Simulation summary

| Crystal | Space group | System | observed | Functional | Remark | ΔHf [eV per atom] |
|---|---|---|---|---|---|---|
| ZrSnSe₄ | P4̄m2, tetragonal | - | - | PBE | - | -0.65 |
| LaMnCu | Imma | - | - | AM05 | not the ground state; doubtful: it includes the strain energy of another functional's geometry | 0.19 |
| AlBNSb | R3m, rhombohedral | - | - | PBE+D3(BJ) | - | -0.20 |
| Ba₂BiNbO₆ | I4/m, tetragonal | - | - | TPSS | doubtful: it includes the strain energy of another functional's geometry | -2.54 |
| ZnF₂ | Fm3̄m, cubic | - | ZnF2 (P42/mnm): formation enthalpy -764.4 kJ/mol (298 K, fluorine bomb calorimetry) | revPBE | - | -2.03 |
| Hf₃VSe₈ | - | two-dimensional crystal | - | PW91 | doubtful: it includes the strain energy of another functional's geometry | -1.13 |
| SSi₃O₈ | C2, monoclinic | - | - | PBEsol | - | -2.28 |
| InGaN2 | P3m1 | - | - | PBE | - | -0.12 |
| ordered GaP₀.₈As₀.₂ | I4̄, tetragonal | - | - | PBEsol | - | -0.39 |
| orthorhombic MnNiGe | Pnma, orthorhombic | - | - | PBE | - | -0.24 |
| CuAu-ordered Ga₀.₅Al₀.₅N | - | - | - | WC | doubtful: it includes the strain energy of another functional's geometry | -0.97 |
| TiSiO₄ | F4̄3m, cubic | - | - | MACE-MPA-0+D3(BJ) (machine-learned potential) | - | -2.98 |